(110) W2Co21B6 surface (Fm-3m, no. 225) / r2SCAN meta-GGA / γ_surf: 2.96 J/m^2
(001) TiTaC2 surface (P4/mmm, no. 123) / r2SCAN meta-GGA / γ_surf: 1.74 J/m^2
(105) ThOs2Ge2 surface (I4/mmm, no. 139) / r2SCAN meta-GGA / γ_surf: 1.54 J/m^2
(001) AgIn3P2Se2 surface (P-4m2, no. 115) / r2SCAN+rVV10 / γ_surf: 0.32 J/m^2
(211) B2 titanium aluminide surface / r2SCAN meta-GGA / γ_surf: 1.67 J/m^2
(120) Ti3Mo3B4 surface (Amm2, no. 38) / r2SCAN meta-GGA / γ_surf: 3.30 J/m^2
YFe2Ge2 (I4/mmm), (105) surface / r2SCAN meta-GGA / γ_surf: 1.44 J/m^2
LiPtAl2 (Fm-3m), (111) surface / r2SCAN meta-GGA / γ_surf: 1.27 J/m^2
PbNdO (P4/nmm), (001) surface / r2SCAN+rVV10 / γ_surf: 0.97 J/m^2
(20-21) VFeSb surface (P6_3/mmc, no. 194) / r2SCAN meta-GGA / γ_surf: 0.79 J/m^2
W3NiB3 (Cmcm), (131) surface, no spin / r2SCAN meta-GGA / γ_surf: 3.28 J/m^2
(100) LiBa2ZnFeN3 surface (Cc, no. 9) / r2SCAN meta-GGA (remark: may be polar) / γ_surf: 0.60 J/m^2